Formula  Space group  Case  Theory  Result
1T-RhTe2  P-3m1  -  vdW-DF-cx, for its lowest face  surface energy 0.45 J/m²; work function 5.07 eV
MgNiO2  Imma, No. 74  -  r2SCAN+U  largest atomic moment 1.66 μB; magnetisation 0.00 T; lead of parallel spins over the best other order -107 meV per magnetic atom
ScPb3  Pm-3m, No. 221  (2 2 1) surface plane  r2SCAN  work function 3.8 eV
Y2NBrF  P-3m1  -  r2SCAN+D4, from the optical spectrum  plasma energy of the free electrons 3.53 eV
FeNi2  Immm  -  Meep, on r2SCAN  wire-grid extinction ratio at 193 nm 11.3 dB; wire-grid transmittance at 193 nm 24 %
Pt2InTe3  P-3m1  -  r2SCAN+rVV10  shear modulus 29 GPa; Young's modulus 74 GPa
Bi3NbO7  P-1  -  HSE06  volume 15 Å³/atom
Hf3N4 (hafnium(IV) nitride)  Cmcm, No. 63  (0 0 1) surface plane  r2SCAN  surface energy 1.5 J/m2
Cu2ZnS3  Cc, No. 9  -  r2SCAN  magnetic moment 0.0 μB/atom
Nb2CN  P63/mmc  -  r2SCAN  density 7.89 g/cm³; energy above competing phases 64 meV/atom; cohesive energy 7.24 eV/atom; states at Fermi level 0.29 per eV per atom
Pd4GaTh2O3  I4/mmm, No. 139  -  r2SCAN  volume 16 Å³/atom
NiO2 (nickel dioxide)  Pnnm, No. 58  -  r2SCAN+U+rVV10  density 5.74 g/cm³; energy above competing phases 230 meV/atom; states at Fermi level 0.49 per eV per atom
Li5Sc2TaSb16O32  C222, No. 21  -  r2SCAN+rVV10 with the gap of HSE06, with independent particles  film's extinction coefficient k at 193 nm 1.18; film's refractive index n at 193 nm 2.16
Sr4NiCu3  P-6m2, No. 187  -  r2SCAN  formation energy -0.1 eV/atom
Au2In3  P-3m1, No. 164  -  r2SCAN  bulk modulus 63 GPa
LuBi (lutetium bismuthide)  P-6m2, No. 187  -  r2SCAN  density 10.32 g/cm³; energy above competing phases 253 meV/atom; states at Fermi level 0.08 per eV per atom
(ClF2)(AsF6)  C2/c  -  r2SCAN+rVV10  magnetic moment 0.0 μB/atom
MgGeN2 (magnesium germanium nitride)  I-42d, No. 122  temperature: 300, mass of: Mg, mass: 9.0  Boltzmann equation in r2SCAN, with Mg's mass set to 9  share of the lattice thermal conductivity that is tunnelling between modes at 300 K by the Boltzmann equation in r2SCAN, with one element's mass changed 0.37 %; share of the heat-carrying phonons' scattering that is by four-phonon collisions at 300 K by the Boltzmann equation in r2SCAN, with one element's mass changed 1.4 %; free path beyond which half of the heat is carried at 300 K by the Boltzmann equation in r2SCAN, with one element's mass changed 220.3 nm; lattice thermal conductivity along a at 300 K by the Boltzmann equation in r2SCAN, with one element's mass changed 68.68 W/(m K); lattice thermal conductivity along b at 300 K by the Boltzmann equation in r2SCAN, with one element's mass changed 68.68 W/(m K); lattice thermal conductivity along c at 300 K by the Boltzmann equation in r2SCAN, with one element's mass changed 82.70 W/(m K)
TlMnIBr2  Pnma, No. 62  -  HSEsol  magnetic moment 0.0 μB/atom
K2CuInP2  Ibam, No. 72  temperature: 300  Boltzmann equation in PET-MAD, on a structure that the potential relaxed and DFT didn't  mean width of the phonons, as a share of their frequency, at 300 K by the Boltzmann equation in a learned potential 16.81 %
Ti2MoC2  C2/m, No. 12  -  anisotropic Eliashberg theory in r2SCAN  superconducting temperature by anisotropic Eliashberg theory in r2SCAN 2.4 K
ordered Hg0.25Cd0.75Sb0.75As0.5P0.75  P21, No. 4  -  perturbation theory (r2SCAN)  electronic permittivity, as AMSET was given it 11.4
rock-salt magnesium telluride  -  (3 1 1) surface plane  r2SCAN+rVV10  surface energy 0.6 J/m2
TiC2  C2/c  (10-1) surface  r2SCAN  work function 3.7 eV